## NH2/NH-terminated a-Si3N4, reconstructed, then dosed with HF at 3.4 nm⁻², recoil ejection of Si from the surface, kick along the outward normal to the Si atom and not to its ligands, which has 3 Si-N and 1 Si-F bonds to the surface or its ligands and lies 2.02 Å below the highest atom, 1.16 nm² cell at 0 K, one trajectory after a recoil of 19.0 eV, the departing fragment being the kicked atoms with any ligands that hung on them, less any that have broken away
r2SCAN molecular dynamics results
remark: a learned potential made the glass
restoring force on the departing fragment at 11.15 fs: 4.58 eV/Å
restoring force on the departing fragment at 23.89 fs: 1.99 eV/Å
restoring force on the departing fragment at 38 fs: 1.95 eV/Å
restoring force on the departing fragment at 54.08 fs: 1.34 eV/Å
restoring force on the departing fragment at 72.73 fs: 0.60 eV/Å
restoring force on the departing fragment at 91.89 fs: 0.70 eV/Å

## monoclinic HfO2 (space group P21/c), S on O's site next to Sc on Hf's site, charge -1, on the O site with 3 Hf at 2.04 to 2.14 Å
DFT-r2SCAN results
remark: such values missed their lab check
initial-state O 1s core-level binding energy shift relative to the pristine crystal, averaged over 2 atoms at 2.3 Å from the defect center (lower value of 2 inequivalent site types at that distance): -0.54 eV
initial-state chemical shift of the oxygen 1s binding energy, referenced to the perfect lattice, for the atom with the higher value of 2 distinct kinds lying 2.3 Å from the centre of the defect: -0.34 eV
O 1s EB(defective) − EB(pristine) in the initial-state picture for an atom 2.4 Å from the defect centre: -0.56 eV
O 1s EB(defective) − EB(pristine) in the initial-state picture for an atom 2.9 Å from the defect centre: -0.31 eV
O 1s EB(defective) − EB(pristine) in the initial-state picture for an atom 3.2 Å from the defect centre: -0.16 eV
initial-state O 1s core-level binding-energy shift relative to the perfect crystal (single atom 3.4 Å from the defect center, lower value of the 2 inequivalent sites at that distance): -0.27 eV

## IrO2 (space group P42/mnm), cleavage on the (101) plane, rutile-type structure, cut between atomic planes 0.99 Å apart, with O outermost on both sides
RPBE on rescaled r2SCAN geometries results
remark: not checked against measurements
relaxed W_sep (1×1 cell, total for the two surfaces): 2.71 J/m^2
rigid decohesion energy (sum over both surfaces, no relaxation): 3.35 J/m^2
rigid-block cohesive strength estimated at the separation of maximum traction in r2SCAN: 37.4 GPa

## α-quartz silica (space group P3221), S–S complex (S_O–S_O), global-minimum configuration found for each charge state
DD-r2SCAN results
remark: depends on the cell's size; not checked against measurements
V_rel (q = +2, EF = VBM): 16.6 Å3
relaxation volume at charge +2, Fermi level at the bottom of the conduction band: 57.9 Å3
strain derivative of the defect formation energy, dE_f/dε, for biaxial tension in the (001) plane, q = +2, EF at the VBM: -113 meV/%
lowest slope of formation energy vs. tensile strain among defect orientations, uniaxial stress along [100], charge +2, Fermi level at the valence band maximum: -54 meV/%
strain coefficient of the formation energy (tension positive) for uniaxial loading along [100] with free lateral relaxation, most positive over orientations, charge +2, Fermi level at EV: -38 meV/%

## Al4Sb3As (space group P-43m), Br on As's site, an ordered alloy
r2SCAN+rVV10 results
unpaired electron count at charge +2: 0.0
unpaired electron count at charge +1: 1
Br site-projected magnetic moment inside the PAW augmentation sphere, defect charge +1: 0.00 μB

## adsorbate-free In2O3(111) in the bixbyite structure, F atom (bonded to 2 In of the surface; F-surface In 2.20 to 2.24 Å; one of 2 alike) of reacted NF3 (split into NO (with O from the slab, on O) and 3 × F (on In)), surface coverage 0.56 nm⁻²
PBEsol ΔSCF on r2SCAN+rVV10 geometries results
remark: its lab check passed, but had no case like this; other products may be lower
F 1s binding energy (referenced to the vacuum level of the adsorbate-free surface, calibrated to one measured line): 688.90 eV

## sublimation Ti2(dmae)4(C2H4O2)2(s) → Ti2(dmae)4(C2H4O2)2(g) (C2H4O2 has SMILES [O-]CC[O-]), molecular crystal, SG P-1, 1 f.u./primitive cell
PBE0-D4//rev-vdW-DF2 results
remark: the same calculation in rev-vdW-DF2 missed its lab check on differences between like compounds
E_sub (no ZPE or thermal corrections): 142.5 kJ mol⁻¹
ΔH_subl at T = 298 K: 137.9 kJ mol⁻¹
D4 dispersion correction to the static sublimation energy: 157.8 kJ mol⁻¹

## titanium disilicide (space group Cmcm), Sc diffusion by exchange with a vacancy, on the Ti site, paired with a V_Ti, axes a < c < b
RPBE on r2SCAN geometries results
remark: the same calculation in r2SCAN missed its lab check; an upper bound
extrinsic diffusion activation energy (fixed vacancy concentration): 4.76 eV